## Y3Mg2Zr2 (space group Cmmm)
r²SCAN results
reflectance (450 nm): 53 %
reflectance (550 nm): 54 %
reflectance (633 nm): 57 %
reflectance (650 nm): 57 %

## AuF3 (space group P6122)
r2SCAN+rVV10 results
shear modulus: 12.1 GPa
Young's modulus: 32.2 GPa
Poisson ratio: 0.33
density: 7.11 g/cm³
hydrostatic bulk modulus: 28.6 GPa
universal anisotropy index: 1.1
measured: density = 6.7 g/cm³ (293 K, pycnometry)